Computed values

Co3Fe5 (Cmmm), +0.75% (001) biaxial strain; GGA-PBE; longest distance from Fe to its first shell of neighbours 2.483 Å; strain normal to the (001) plane -0.523 %
Co3Fe (Cmmm); GGA-PBEsol; longest distance from Fe to its first shell of neighbours 2.481 Å
Fe2InP (P21), -1.6% (100) biaxial strain; GGA-PBEsol; longest distance from Fe to its first shell of neighbours 2.272 Å; strain normal to the (100) plane 1.732 %
FeMn2Ni12Pt (Pmmm); GGA-PBEsol; longest distance from Fe to its first shell of neighbours 2.489 Å